DFT results

According to DFT (r2SCAN), B4MnMoW2 [Pmm2] has a magnitude of e²qQ/h at the Mn site of 12.5 MHz and a maximum manganese nuclear quadrupole resonance (NQR) frequency of 3.75 MHz. According to DFT (r2SCAN), Ac2O5Tc [I4/m] has a mh (∥ ab) of 11 mₑ and a hole effective mass along the c axis of 2.1 mₑ.